formula, space group, method, heat of formation [eV per atom]
TcZrHf, Cmcm, r2SCAN, -0.35